Simulation summary

MnCoGe2 in C2/m, No. 12 by r2SCAN → mass density 7.56 g/cc, decomposition energy (negative if stable) 106 meV atom⁻¹, cohesive energy per atom 4.00 eV per atom, electronic density of states at the Fermi level N(EF) 0.48 per eV per atom